DFT results

r2SCAN+rVV10 with HSE06 band edges gives the BaF2 (111)/CaMoO4 (112) heterojunction, lattice match 2 a barrier height for holes going from BaF2 to CaMoO4 of -1.62 eV and a barrier height for electrons going from CaMoO4 to BaF2 of 2.39 eV.
r2SCAN+rVV10 with HSE06 band edges predicts that the MgCl2 (0001)/Ag2BaS2 (0001) heterojunction has a barrier height for holes going from MgCl2 to Ag2BaS2 of -3.80 eV and a barrier height for electrons going from Ag2BaS2 to MgCl2 of 1.21 eV.
r2SCAN+rVV10 with HSE06 band edges gives the LiBr (100)/CuScO2 (11-20) heterojunction a barrier height for holes going from LiBr to CuScO2 of -1.25 eV and a barrier height for electrons going from CuScO2 to LiBr of 1.23 eV.
r2SCAN+rVV10 with HSE06 band edges predicts that the BaSnO3 (110)/ScNbO4 (110) heterojunction, lattice match 2 has a barrier height for holes going from BaSnO3 to ScNbO4 of 0.0632 eV and a barrier height for electrons going from ScNbO4 to BaSnO3 of -2.49 eV.
r2SCAN+rVV10 with HSE06 band edges gives the RbAgO (100)/CoAl2O4 (111) heterojunction a barrier height for holes going from RbAgO to CoAl2O4 of 1.28 eV and a barrier height for electrons going from CoAl2O4 to RbAgO of -0.928 eV.
r2SCAN+rVV10 with HSE06 band edges predicts that the AlAs (110)/SiO2 (100) (P41212) heterojunction has a barrier height for holes going from AlAs to SiO2 of 2.65 eV and a barrier height for electrons going from SiO2 to AlAs of -2.92 eV.
r2SCAN+rVV10 with HSE06 band edges predicts that the CaTe (100)/CaMg2As2 (0001) heterojunction has a barrier height for holes going from CaTe to CaMg2As2 of -0.631 eV and a barrier height for electrons going from CaMg2As2 to CaTe of -0.449 eV.
r2SCAN+rVV10 with HSE06 band edges predicts that the SiO2 (100) (P41212)/Zn2SnO4 (010) [spinel (110)] heterojunction has a barrier height for holes going from SiO2 to Zn2SnO4 of -2.74 eV and a barrier height for electrons going from Zn2SnO4 to SiO2 of 2.00 eV.
r2SCAN+rVV10 with HSE06 band edges gives the AlSb (110)/Y2Si2O7 (110) heterojunction a barrier height for holes going from AlSb to Y2Si2O7 of 4.13 eV and a barrier height for electrons going from Y2Si2O7 to AlSb of -0.937 eV.
r2SCAN+rVV10 with HSE06 band edges gives the InSe (0001) (P63/mmc)/Ga2Te5 (100) heterojunction a barrier height for holes going from InSe to Ga2Te5 of 0.267 eV and a barrier height for electrons going from Ga2Te5 to InSe of -0.106 eV.
r2SCAN+rVV10 with HSE06 band edges predicts that the hexagonal BN (0001)/hexagonal Si3N4 (10-10) heterojunction has a barrier height for holes going from BN to Si3N4 of -0.604 eV and a barrier height for electrons going from Si3N4 to BN of -0.877 eV.
r2SCAN+rVV10 with HSE06 band edges gives P63mc BeO(10-10) on P42/mnm MgH2(110), fit 3 a barrier height for holes going from BeO to MgH2 of -1.95 eV and a barrier height for electrons going from MgH2 to BeO of 2.77 eV.
r2SCAN+rVV10 with HSE06 band edges predicts that the CaO (100)/BaSe (100) heterojunction has a barrier height for holes going from CaO to BaSe of -1.17 eV and a barrier height for electrons going from BaSe to CaO of 1.47 eV.
r2SCAN+rVV10 with HSE06 band edges gives I41/amd TiO2(101) on Cmc21 Rb2S3(100) a barrier height for holes going from TiO2 to Rb2S3 of -2.96 eV and a barrier height for electrons going from Rb2S3 to TiO2 of -1.77 eV.
r2SCAN+rVV10 with HSE06 band edges predicts that the MgCl2 (0001)/DyCl3 (010) heterojunction (remark: 4f levels left out) has a barrier height for holes going from MgCl2 to DyCl3 of -0.494 eV and a barrier height for electrons going from DyCl3 to MgCl2 of 1.72 eV.
r2SCAN+rVV10 with HSE06 band edges gives the TiO2 (101) (P42/mnm)/BaI2 (001) heterojunction a barrier height for holes going from TiO2 to BaI2 of -1.25 eV and a barrier height for electrons going from BaI2 to TiO2 of -1.77 eV.
r2SCAN+rVV10 with HSE06 band edges gives the AlGa3N4 (010) [wurtzite (11-20)]/Zn2PN3 (100) heterojunction a barrier height for holes going from AlGa3N4 to Zn2PN3 of 0.411 eV and a barrier height for electrons going from Zn2PN3 to AlGa3N4 of -0.0688 eV.
r2SCAN+rVV10 with HSE06 band edges gives the RbHgF3 (100)/hexagonal CdSe (10-10) heterojunction a barrier height for holes going from RbHgF3 to CdSe of -1.99 eV and a barrier height for electrons going from CdSe to RbHgF3 of -1.22 eV.
r2SCAN+rVV10 with HSE06 band edges predicts that the KBr (110)/HgCdTe2 (112) [zincblende (110)] heterojunction, lattice match 3 has a barrier height for holes going from KBr to HgCdTe2 of -2.27 eV and a barrier height for electrons going from HgCdTe2 to KBr of 2.81 eV.
r2SCAN+rVV10 with HSE06 band edges predicts that the KAlF4 (001)/GeAsSe (001) heterojunction has a barrier height for holes going from KAlF4 to GeAsSe of -2.39 eV and a barrier height for electrons going from GeAsSe to KAlF4 of 5.04 eV.
r2SCAN+rVV10 with HSE06 band edges gives P4/nmm WO3(001) on Immm CsS(101) a barrier height for holes going from WO3 to CsS of -1.92 eV and a barrier height for electrons going from CsS to WO3 of -2.96 eV.
r2SCAN+rVV10 with HSE06 band edges gives the SrF2 (111)/SrY2O4 (001) heterojunction a barrier height for holes going from SrF2 to SrY2O4 of -3.31 eV and a barrier height for electrons going from SrY2O4 to SrF2 of 0.461 eV.
r2SCAN+rVV10 with HSE06 band edges predicts that the CaF2 (110)/RbLaO2 (10-14) heterojunction, lattice match 2 has a barrier height for holes going from CaF2 to RbLaO2 of -3.41 eV and a barrier height for electrons going from RbLaO2 to CaF2 of 1.34 eV.
r2SCAN+rVV10 with HSE06 band edges gives P-3m1 HfSe2(0001) on C2/m AlNbO4(20-1) a barrier height for holes going from HfSe2 to AlNbO4 of 1.06 eV and a barrier height for electrons going from AlNbO4 to HfSe2 of -3.05 eV.